Computed values

According to PBEsol+SOC, BaIrSnO6 (No. 149) (on the lattice of BaIrGeO6) has a density of states within about 0.2 eV of the Fermi energy of 0.442 states/eV per atom, a maximum site-projected spin moment of 0.905 Bohr magnetons and a highest atom-resolved orbital moment mL in absolute value of 0.156 Bohr magnetons.
According to HSE06, La2InSi2 (Immm) has a density of states within about 0.2 eV of the Fermi energy of 0.460 states/eV per atom.
At the mBEEF level, Sr2Ag2SiGe (No. 99) shows a density of states within about 0.2 eV of the Fermi energy of 0.534 states/eV per atom.
At the HISS+SOC level, MgInCu (No. 129) (remark: doubtful) shows a density of states within about 0.2 eV of the Fermi energy of 0.276 states/eV per atom.
At the r2SCAN+SOC level, YScAu2Ga2 (P-3m1) shows a density of states within about 0.2 eV of the Fermi energy of 0.340 states/eV per atom.
At the LDA level, YZrZn4 (No. 216) (on the lattice of YZrAl4) shows a density of states within about 0.2 eV of the Fermi energy of 1.268 states/eV per atom.
According to BLYP, Mo2IrNiCu2Al2 (No. 115) has a density of states within about 0.2 eV of the Fermi energy of 0.942 states/eV per atom.
According to HSE06, La3YO (No. 221) (at 0.5 GPa) has a density of states within about 0.2 eV of the Fermi energy of 0.725 states/eV per atom.
At the HSE12 level, NbTaMo4 (Cmm2) shows a density of states within about 0.2 eV of the Fermi energy of 0.381 states/eV per atom.
At the PBEsol+SOC level, LaRu2Si2B (No. 123) (on the lattice of LaRu2Al2B) shows a density of states within about 0.2 eV of the Fermi energy of 0.488 states/eV per atom.
According to LAK, YRhAu2 (P4/mmm) has a density of states within about 0.2 eV of the Fermi energy of 0.172 states/eV per atom and a mean Fermi speed of 7.795 10⁵ m/s.
According to MS-PBEl, SrIrRhO6 (P312) has a density of states within about 0.2 eV of the Fermi energy of 0.725 states/eV per atom, a spin polarization ratio near the Fermi energy of -1.74 % and a maximum site-projected spin moment of 0.220 Bohr magnetons.
At the HSE12s level, MoAuAl (No. 107) (on the lattice of NbAuAl) shows a density of states within about 0.2 eV of the Fermi energy of 0.464 states/eV per atom and a mean Fermi speed of 3.966 10⁵ m/s.
According to LDA, Ti3NbCN3 (No. 25) (on the lattice of Ti3VCN3) has a density of states within about 0.2 eV of the Fermi energy of 0.359 states/eV per atom.
According to BLYP, ZrNi2Si2 (No. 139) has a density of states within about 0.2 eV of the Fermi energy of 0.601 states/eV per atom.
According to HSE06, La6Al2O (No. 225) has a density of states within about 0.2 eV of the Fermi energy of 0.713 states/eV per atom.